{"formula": "HgSeTeZn", "sg": "P3m1", "xc": "WC", "incompressibility [GPa]": 54}